{"compound": "rhombohedral CaNa2GeCl6", "space_group": "No. 146", "method": "DFT-PBEsol", "elastic constant C13 [GPa]": 23.05, "elastic constant C33 [GPa]": 38.44, "elastic constant C44 [GPa]": 14.19, "Poisson's ratio (Hill average)": 0.334, "longitudinal speed of sound in a polycrystal [km/s]": 4.208, "transverse speed of sound in a polycrystal [km/s]": 2.101}
{"compound": "CuAl2AsTe2", "space_group": "I-4m2", "method": "LDA+U", "elastic constant C13 [GPa]": 51.15, "elastic constant C33 [GPa]": 91.16, "elastic constant C44 [GPa]": 38.31, "Poisson's ratio (Hill average)": 0.301, "longitudinal speed of sound in a polycrystal [km/s]": 4.585, "transverse speed of sound in a polycrystal [km/s]": 2.445}
{"compound": "tetragonal PbTaTi2", "space_group": "No. 123", "method": "DFT-PBEsol", "elastic constant C13 [GPa]": 89.01, "elastic constant C33 [GPa]": 193.8, "elastic constant C44 [GPa]": 80.15, "Poisson's ratio (Hill average)": 0.294, "longitudinal speed of sound in a polycrystal [km/s]": 4.405, "transverse speed of sound in a polycrystal [km/s]": 2.381}
{"compound": "trigonal BAl2P2As", "space_group": "No. 156", "method": "DFT-PBEsol", "elastic constant C13 [GPa]": 51.22, "elastic constant C33 [GPa]": 222.6, "elastic constant C44 [GPa]": 44.60, "Poisson's ratio (Hill average)": 0.266, "Vickers hardness (empirical estimate) [GPa]": 7.728, "longitudinal speed of sound in a polycrystal [km/s]": 7.229}
{"compound": "rhombohedral Au2SiSb", "space_group": "No. 160", "method": "DFT-PBEsol", "elastic constant C13 [GPa]": 94.78, "elastic constant C33 [GPa]": 159.4, "elastic constant C44 [GPa]": 14.16, "Drude plasma energy (mean over directions) [eV]": 7.087, "Drude plasma energy (in the basal plane) [eV]": 7.347, "Drude plasma energy (along c) [eV]": 6.537}
{"compound": "tetragonal ordered CdS0.5Se0.25Te0.25", "space_group": "No. 82", "method": "DFT (LDA)", "elastic constant C13 [GPa]": 50.51, "elastic constant C33 [GPa]": 69.93, "elastic constant C44 [GPa]": 24.73, "Poisson's ratio (Hill average)": 0.364, "longitudinal speed of sound in a polycrystal [km/s]": 3.808, "transverse speed of sound in a polycrystal [km/s]": 1.760}
{"compound": "rhombohedral Zn7S2Se3Te2", "space_group": "No. 160", "method": "DFT-PBEsol", "elastic constant C13 [GPa]": 36.84, "elastic constant C33 [GPa]": 116.5, "elastic constant C44 [GPa]": 24.14, "Poisson's ratio (Hill average)": 0.303, "longitudinal speed of sound in a polycrystal [km/s]": 4.363, "transverse speed of sound in a polycrystal [km/s]": 2.320}
{"compound": "tetragonal BeMgSi2As4", "space_group": "No. 82", "method": "DFT-r2SCAN", "elastic constant C13 [GPa]": 55.02, "elastic constant C33 [GPa]": 115.0, "elastic constant C44 [GPa]": 56.79, "Poisson's ratio (Hill average)": 0.253, "longitudinal speed of sound in a polycrystal [km/s]": 5.890, "transverse speed of sound in a polycrystal [km/s]": 3.385}